Be$_{2}$Lu$_{2}$O$_{7}$Si (space group P$\bar{4}$2$_{1}$m) by r2SCAN meta-GGA -> E$_{form}$ -3.41 eV atom⁻¹
chalcopyrite GeMgP$_{2}$ by r2SCAN meta-GGA -> E$_{form}$ -0.40 eV atom⁻¹
BBi$_{4}$FGe$_{5}$O$_{17}$ (space group P1) by r²SCANh -> E$_{form}$ -1.75 eV atom⁻¹
Ag2CoO2 (space group R-3m) by r²SCAN+U+rVV10 -> E$_{form}$ -0.69 eV atom⁻¹
BInO$_{3}$ (space group C2/c) by r2SCAN meta-GGA -> E$_{form}$ -2.17 eV atom⁻¹
Br$_{2}$ClCsRb$_{2}$ (space group I4/mmm) by r²SCAN+rVV10 -> E$_{form}$ -2.08 eV atom⁻¹
HfP$_{4}$Sc$_{3}$ (space group Cmmm) by r2SCAN meta-GGA -> E$_{form}$ -1.65 eV atom⁻¹
CsNO$_{2}$ (space group P3$_{1}$21) by r2SCAN meta-GGA -> E$_{form}$ -0.97 eV atom⁻¹ [experimental value: CsNO2 (Pm-3m): formation enthalpy -85 kcal/mol (298 K)]
Ni16Pt15AuGe7Si24B (space group P1) by r2SCAN meta-GGA -> E$_{form}$ -0.49 eV atom⁻¹
Cu13Ta3Nb9O36 (space group P1) by r2SCAN meta-GGA -> E$_{form}$ -2.12 eV atom⁻¹
π-SmBO3 (space group C2/c) by r2SCAN meta-GGA -> E$_{form}$ -3.34 eV atom⁻¹
As$_{25}$BaS$_{10}$Sc$_{35}$ (space group Pmm2) by r2SCAN meta-GGA -> E$_{form}$ -1.73 eV atom⁻¹
Si (space group C2/m) by r2SCAN meta-GGA -> E$_{form}$ 0.09 eV atom⁻¹
ordered Mg$_{0.25}$Zn$_{0.75}$O (space group Cmcm) by r2SCAN meta-GGA -> E$_{form}$ -1.92 eV atom⁻¹
Cl$_{2}$Sr$_{4}$Te$_{3}$ (space group P$\bar{3}$m1) by vdW-DF-cx -> E$_{form}$ -2.05 eV atom⁻¹
La2NiHfO6 (space group P21/c) by r²SCAN+U+rVV10 -> E$_{form}$ -3.35 eV atom⁻¹